Computed values

formula  case  functional  remark  min. In-As bond distance [angstrom]  longest In–As bond length [angstrom]  distance from surface In to the bonded C atom of the adsorbate [angstrom]
bare InAs(110)  surface In atom (bonded to 3 As, and to C of the adsorbate; 0.1 Å below the adsorbate-free surface's top heavy atom) beside the adsorbed product of the step AlMe3 → AlMe2* + Me*, coverage 0.64 per nm²  r²SCAN+rVV10  the product may have lower forms  2.68  2.81  2.17